Within r²SCAN, Y₆Mg₃ZnGa₂ (space group Cm, no. 8) is found to have an average distance from Zn to its 14 nearest neighbors of 3.388 Å and an average distance from Mg to its 14 nearest neighbors of 3.388 Å.